Relaxed structures from a DFT study of these cases:
- the Cu-P pair (Cu on Mo's site and P on Mo's site) in Mo (Im-3m); 108-site supercell
- Cu on Mo's site in Mo (Im-3m); 108-site supercell
- P on Mo's site in Mo (Im-3m); 108-site supercell

They can include metastable forms, forms that only their symmetry keeps from distorting, and reference structures, such as a clean host or a free molecule. Many lattices were held, and may come from another functional. Learned potentials proposed many of the starting structures, and made any amorphous part.

A supercell with Cu in place of Mo and P in place of Mo (1 Cu, 106 Mo and 1 P atoms), relaxed in r2SCAN:
108
Lattice="0 -9.4647 -9.4647 9.4647 -9.4647 0 -9.4647 -9.4647 0" pbc="T T T"
P -3.148 -22.091 -9.458
Mo -6.31 -18.929 -9.462
Mo -0.004 -18.934 -9.463
Mo 3.155 -18.929 -9.461
Mo 3.16 -15.77 -9.463
Mo 1.535 -23.661 -7.888
Cu -1.622 -23.617 -7.932
Mo -1.587 -20.561 -7.896
Mo -4.727 -20.512 -7.897
Mo 1.574 -20.505 -7.887
Mo 4.73 -20.505 -7.887
Mo -7.887 -17.352 -7.89
Mo -4.734 -17.354 -7.887
Mo -1.576 -17.365 -7.886
Mo 1.577 -17.352 -7.892
Mo 4.731 -17.348 -7.887
Mo 7.886 -17.309 -7.888
Mo -4.744 -14.197 -7.888
Mo -1.576 -14.198 -7.886
Mo 1.59 -14.198 -7.886
Mo 4.786 -14.188 -7.896
Mo -1.578 -11.031 -7.888
Mo 1.579 -11.04 -7.887
Mo 0.002 -22.082 -6.308
Mo -6.306 -18.933 -6.316
Mo -3.154 -18.934 -6.314
Mo -0.004 -18.934 -6.314
Mo 3.152 -18.927 -6.308
Mo -6.312 -15.78 -6.304
Mo -3.155 -15.777 -6.307
Mo 0.006 -15.781 -6.303
Mo 3.159 -15.771 -6.314
Mo 6.307 -15.777 -6.308
Mo -6.309 -12.62 -6.309
Mo -3.154 -12.62 -6.293
Mo 0.003 -12.62 -6.307
Mo 3.16 -12.621 -6.314
Mo 6.305 -12.615 -6.304
Mo -3.154 -9.465 -6.309
Mo 0.006 -9.463 -6.304
Mo 0 -6.309 -6.31
Mo 7.886 -14.196 -4.775
Mo -1.577 -20.505 -4.736
Mo 1.576 -20.506 -4.734
Mo -4.736 -17.353 -4.731
Mo -1.582 -17.352 -4.733
Mo 1.578 -17.353 -4.731
Mo 4.732 -17.351 -4.734
Mo -7.887 -14.194 -4.732
Mo -4.734 -14.197 -4.731
Mo -1.576 -14.198 -4.72
Mo 1.577 -14.193 -4.733
Mo 4.731 -14.197 -4.736
Mo -4.738 -11.037 -4.731
Mo -1.578 -11.04 -4.731
Mo 1.579 -11.038 -4.731
Mo 4.733 -11.043 -4.735
Mo -1.581 -7.888 -4.732
Mo 1.569 -7.878 -4.741
Mo -3.151 -18.929 -3.155
Mo 0.002 -18.927 -3.158
Mo -6.306 -15.769 -3.151
Mo -0.004 -15.771 -3.15
Mo 3.152 -15.776 -3.158
Mo -6.31 -12.623 -3.155
Mo 3.155 -12.624 -3.155
Mo 6.309 -12.619 -3.168
Mo -3.152 -9.465 -3.155
Mo -0.006 -9.469 -3.151
Mo 3.15 -9.46 -3.16
Mo -3.154 -6.311 -3.154
Mo 0.006 -6.315 -3.157
Mo 0.001 -3.156 -3.154
Mo -3.154 -15.77 -3.15
Mo -3.157 -12.618 -3.144
Mo -0.004 -12.621 -3.15
Mo -6.303 -9.471 -3.148
Mo 1.576 -17.351 -1.578
Mo -1.577 -17.348 -1.579
Mo -4.727 -14.187 -1.572
Mo 1.574 -14.197 -1.579
Mo 4.73 -14.197 -1.58
Mo -4.723 -11.051 -1.568
Mo -7.886 -11.037 -1.583
Mo -1.588 -11.047 -1.572
Mo 1.575 -11.043 -1.577
Mo 4.728 -11.038 -1.582
Mo 7.887 -11.04 -1.58
Mo -4.738 -7.889 -1.583
Mo -1.578 -7.889 -1.579
Mo 1.579 -7.889 -1.581
Mo 4.733 -7.884 -1.577
Mo -1.578 -4.732 -1.589
Mo 1.579 -4.732 -1.579
Mo -1.587 -14.188 -1.524
Mo 0.002 -15.777 -0.003
Mo -6.298 -12.618 -0.002
Mo 0.005 -12.615 -0.005
Mo 3.142 -12.619 -0.001
Mo -3.157 -9.476 -0.002
Mo 6.309 -9.452 -0.001
Mo -6.309 -6.311 0.001
Mo -3.154 -6.326 0.001
Mo 0.003 -6.313 0
Mo 6.305 -6.315 -0.005
Mo -3.154 -3.156 0.001
Mo 0.017 -3.156 0.001
Mo 0.001 -0.001 0.001

A supercell with Cu in place of Mo and P in place of Mo (1 Cu, 106 Mo and 1 P atoms), relaxed in r2SCAN:
108
Lattice="0 -9.4647 -9.4647 9.4647 -9.4647 0 -9.4647 -9.4647 0" pbc="T T T"
Mo -0.001 -28.383 -9.462
Mo 3.143 -25.238 -9.462
Mo -6.298 -22.086 -9.462
Mo 3.143 -22.086 -9.462
Mo 6.306 -22.081 -9.463
Mo -6.31 -18.929 -9.462
Mo -3.153 -18.941 -9.462
Mo -0.001 -18.941 -9.462
Mo 3.155 -18.929 -9.462
Mo 6.311 -18.918 -9.462
Mo -3.158 -15.778 -9.463
Mo 0.004 -15.778 -9.463
Mo 3.166 -15.773 -9.462
Mo 0.004 -12.616 -9.463
Mo 1.514 -23.662 -7.89
Mo -1.577 -20.57 -7.89
Mo -4.724 -20.516 -7.889
Mo 1.569 -20.516 -7.889
Mo 4.727 -20.501 -7.883
Mo -4.738 -17.358 -7.883
Mo -1.577 -17.371 -7.889
Mo 1.583 -17.358 -7.883
Mo -7.896 -17.343 -7.889
Mo 4.741 -17.343 -7.889
Mo 7.887 -17.288 -7.89
Mo -4.751 -14.197 -7.889
Mo -1.577 -14.197 -7.873
Mo 1.596 -14.197 -7.889
Mo 4.796 -14.197 -7.89
Mo -1.577 -11.024 -7.889
Mo 1.583 -11.037 -7.883
Cu -1.577 -23.662 -7.754
Mo 0.016 -22.069 -6.297
Mo -6.31 -18.929 -6.315
Mo -3.152 -18.928 -6.31
Mo -0.003 -18.928 -6.31
Mo 3.155 -18.929 -6.315
Mo -6.308 -15.772 -6.31
Mo -3.155 -15.775 -6.309
Mo 0 -15.775 -6.309
Mo 3.153 -15.772 -6.31
Mo 6.294 -15.79 -6.297
Mo -6.308 -12.622 -6.31
Mo -3.155 -12.619 -6.309
Mo 0 -12.619 -6.309
Mo 3.153 -12.622 -6.31
Mo 6.294 -12.604 -6.297
Mo -3.152 -9.466 -6.31
Mo -0.003 -9.466 -6.31
Mo 0.016 -6.325 -6.297
Mo 7.887 -14.197 -4.773
Mo -1.577 -20.506 -4.731
Mo 1.583 -20.501 -4.731
Mo -4.732 -17.352 -4.728
Mo -1.577 -17.351 -4.734
Mo 1.578 -17.352 -4.728
Mo 4.727 -17.357 -4.731
Mo -7.886 -14.197 -4.731
Mo -4.731 -14.197 -4.734
Mo -1.577 -14.197 -4.72
Mo 1.576 -14.197 -4.734
Mo 4.731 -14.197 -4.731
Mo -4.732 -11.042 -4.728
Mo -1.577 -11.044 -4.734
Mo 1.578 -11.042 -4.728
Mo 4.727 -11.037 -4.731
Mo -1.577 -7.888 -4.731
Mo 1.583 -7.893 -4.731
Mo -0.001 -18.928 -3.154
Mo -3.153 -15.773 -3.154
Mo -0.002 -15.773 -3.154
Mo 3.153 -15.773 -3.154
Mo -6.308 -12.621 -3.154
Mo -3.153 -12.621 -3.154
Mo -0.002 -12.621 -3.154
Mo 3.153 -12.621 -3.154
Mo 6.31 -12.619 -3.15
Mo -6.31 -9.465 -3.151
Mo -3.154 -9.466 -3.154
Mo -0.001 -9.466 -3.154
Mo 3.155 -9.465 -3.151
Mo 6.311 -9.463 -3.154
Mo -3.155 -6.31 -3.15
Mo 0 -6.31 -3.15
Mo 3.156 -6.308 -3.154
Mo 0 -3.155 -3.15
Mo -1.577 -17.334 -1.584
Mo 1.573 -17.348 -1.569
Mo -4.715 -14.197 -1.584
P -1.577 -14.197 -1.578
Mo 1.56 -14.197 -1.584
Mo 4.715 -14.197 -1.576
Mo -1.577 -11.06 -1.584
Mo -7.884 -11.039 -1.577
Mo -4.728 -11.046 -1.569
Mo 1.573 -11.046 -1.569
Mo 4.729 -11.039 -1.577
Mo 7.887 -11.025 -1.576
Mo -4.736 -7.891 -1.577
Mo -1.577 -7.905 -1.576
Mo 1.581 -7.891 -1.577
Mo 4.736 -7.883 -1.569
Mo -1.577 -4.732 -1.585
Mo 1.595 -4.732 -1.576
Mo -3.134 -15.753 -0.031
Mo -0.021 -15.753 -0.031
Mo -3.134 -12.641 -0.031
Mo -0.021 -12.641 -0.031

A supercell with Cu in place of Mo and P in place of Mo (1 Cu, 106 Mo and 1 P atoms), relaxed in r2SCAN:
108
Lattice="0 -9.4647 -9.4647 9.4647 -9.4647 0 -9.4647 -9.4647 0" pbc="T T T"
Mo -6.302 -22.078 -9.46
Mo -6.308 -18.931 -9.457
Mo -3.161 -18.937 -9.46
Mo 3.154 -18.928 -9.461
Mo 0 -15.775 -9.463
Cu -1.589 -23.65 -7.887
Mo 1.528 -23.661 -7.887
Mo -1.599 -20.562 -7.887
P -4.732 -20.507 -7.887
Mo 1.561 -20.506 -7.887
Mo 4.732 -20.507 -7.887
Mo -7.886 -17.353 -7.887
Mo -4.732 -17.367 -7.887
Mo -1.581 -17.369 -7.887
Mo 1.575 -17.35 -7.887
Mo 4.731 -17.335 -7.887
Mo 7.887 -17.302 -7.887
Mo -4.744 -14.211 -7.887
Mo -1.576 -14.198 -7.887
Mo 1.595 -14.193 -7.887
Mo 4.788 -14.175 -7.887
Mo -1.563 -11.031 -7.887
Mo 1.592 -11.043 -7.887
Mo 0.007 -22.075 -6.302
Mo -6.308 -18.931 -6.317
Mo -3.161 -18.937 -6.315
Mo -0.006 -18.931 -6.309
Mo 3.154 -18.928 -6.313
Mo -6.311 -15.776 -6.31
Mo -3.154 -15.778 -6.308
Mo 0 -15.775 -6.311
Mo 3.156 -15.768 -6.309
Mo 6.301 -15.781 -6.302
Mo -6.31 -12.619 -6.31
Mo -3.155 -12.619 -6.31
Mo 0.003 -12.62 -6.308
Mo 3.162 -12.613 -6.315
Mo 6.297 -12.606 -6.293
Mo -3.155 -9.464 -6.31
Mo 0.002 -9.463 -6.31
Mo 0.01 -6.32 -6.303
Mo 7.884 -14.194 -4.789
Mo -1.579 -20.509 -4.734
Mo 1.575 -20.507 -4.732
Mo -4.735 -17.356 -4.732
Mo -1.582 -17.357 -4.736
Mo 1.575 -17.35 -4.725
Mo 4.733 -17.35 -4.732
Mo -7.89 -14.202 -4.727
Mo -4.732 -14.197 -4.732
Mo -1.571 -14.204 -4.715
Mo 1.583 -14.193 -4.736
Mo 4.734 -14.195 -4.734
Mo -4.736 -11.038 -4.717
Mo -1.577 -11.043 -4.732
Mo 1.582 -11.04 -4.732
Mo 4.733 -11.043 -4.745
Mo -1.573 -7.885 -4.727
Mo 1.58 -7.89 -4.738
Mo 0.001 -22.083 -3.156
Mo -3.151 -18.929 -3.157
Mo -0.003 -18.931 -3.155
Mo -6.308 -15.771 -3.154
Mo -3.157 -15.775 -3.153
Mo -0.001 -15.773 -3.155
Mo 3.157 -15.771 -3.155
Mo 6.308 -15.775 -3.156
Mo -6.31 -12.623 -3.152
Mo -3.154 -12.621 -3.153
Mo 0.001 -12.618 -3.153
Mo 3.154 -12.623 -3.157
Mo 6.311 -12.621 -3.157
Mo -6.31 -9.464 -3.152
Mo -3.151 -9.464 -3.152
Mo -0.003 -9.466 -3.154
Mo 3.154 -9.464 -3.157
Mo -0.001 -6.308 -3.155
Mo 1.58 -17.355 -1.571
Mo -1.573 -17.349 -1.582
Mo -4.73 -14.195 -1.576
Mo 1.575 -14.202 -1.582
Mo 4.733 -14.197 -1.578
Mo -7.883 -11.04 -1.578
Mo -4.731 -11.043 -1.565
Mo -1.579 -11.044 -1.576
Mo 1.575 -11.043 -1.578
Mo 4.729 -11.038 -1.593
Mo 7.888 -11.043 -1.578
Mo -4.735 -7.891 -1.578
Mo -1.582 -7.893 -1.573
Mo 1.575 -7.885 -1.585
Mo 4.733 -7.885 -1.578
Mo -1.571 -4.739 -1.595
Mo 1.583 -4.728 -1.573
Mo -1.581 -14.194 -1.521
Mo 0.01 -15.785 -0.007
Mo -3.168 -12.606 -0.017
Mo 0.007 -12.611 -0.008
Mo 3.155 -12.619 0
Mo -9.463 -9.463 0
Mo -0.006 -9.466 -0.001
Mo 6.309 -9.464 0
Mo -6.311 -6.311 0
Mo -3.154 -6.313 -0.001
Mo 3.156 -6.304 -0.001
Mo 6.301 -6.317 -0.008
Mo -3.155 -3.155 0
Mo 0.003 -3.156 -0.001
